First-principles data

AgCu4NiSn2 (Pmm2) / MACE-MPA-0 (machine-learned potential) / energy of formation 0.01 eV/atom
Fe2Co5Ni2Si (P4/mmm) / PET-OMat-S (machine-learned potential) / energy of formation -0.09 eV/atom
Al2PSb (Pmc21) / HSE06 / energy of formation -0.45 eV/atom
Al1 Cr3 Pt12 (P4/mmm, #123) / PBEsol / energy of formation -0.35 eV/atom